Computed values

1. N2O adsorbed on the MeCp-precovered Ru(0001) surface (1.9 MeCp/nm²), 1.59 nm² surface supercell: rev-vdW-DF2 minimum bond length from adsorbed-species nitrogen to surface ruthenium 1.99 angstrom, minimum bond length from adsorbed-species oxygen to surface ruthenium 2.08 angstrom, N–N bond distance in the adsorbate 1.33 angstrom, intra-adsorbate N–O bond length 1.40 angstrom